Q: What does r²SCAN give for GaCuIr2 in Fm-3m, #225?
A: The calculated density is 16.14 g/cm3, the mean distance to the closest neighbouring atom is 2.586 Å, the a is 5.973 Å and the mean distance d_avg of the 8 nearest atoms from the Ga site is 2.586 Å.

Q: What does r²SCAN give for Nb5W2 in R-3m, #166?
A: The volume is 17.2 Å3/atom.

Task: estimate the HSE result for silver aluminium sulfide in P-4m2, #115.
Answer: calculated band gap 2.72 eV
Experimentally, AgAlS2 (chalcopyrite, I-42d) has a band gap of 3.13 eV.

Q: What does SG4 give for In2Pb in C2/m?
A: The DOS within ~0.2 eV of EF is 0.442 states/eV per atom.

Q: What does r2SCAN+D3(BJ)-ATM give for ZnCdMg2S4 in P-42m, #111?
A: The mean high-frequency relative permittivity is 4.544, the isotropically averaged refractive index n(λ → ∞) is 2.132 and the birefringence n∥ − n⊥ relative to the optic axis is -0.028.

Q: What does r2SCAN+rVV10 give for GaCl2I in C2/m, #12 (pressure: 6 GPa)?
A: The volume is 25.4 Å3/atom.

Task: estimate the LDA result for HfWMo2Te8 in C2.
Answer: DOS within ~0.4 eV of EF 0.509 states/eV per atom

Task: estimate the MACE-MPA-0 (machine-learned potential) result for In3B3AlAs7 in R3m.
Answer: bulk elastic modulus 65 GPa